Simulation summary

tetragonal Cu2PS4 [I-42m]
functional: WC
cell volume per atom: 18.7 Å3/atom